Simulation summary

According to r2SCAN on HSE06 geometries, W on the Hf site adjacent to Lu on the Hf site (W(Hf)–Lu(Hf)) in baddeleyite-type HfO2 (charge 0, spin 1/2, about C1 symmetry, nucleus: O with 1 W at 1.93 Å and 2 Hf at 2.15 to 2.17 Å, 1.93 Å from the atom with the most spin) (remark: the sign means little, as η is near 1) has a C_Q(¹⁷O) of -2.38 MHz.